DFT-r2SCAN predicts that ZnCdMg$_2$SeS$_3$ (Cm) has a highest zone-centre vibration of the computed cell of 354.4 cm⁻¹ and an energy of mixing from Mg2CdZnSe4 and Mg2CdZnS4 in the Cm structure of 4.504 meV/atom. PET-OMat-S (machine-learned potential) predicts that CaMgAg2 (C2/m) has a highest zone-centre vibration of the computed cell of 228.5 cm⁻¹.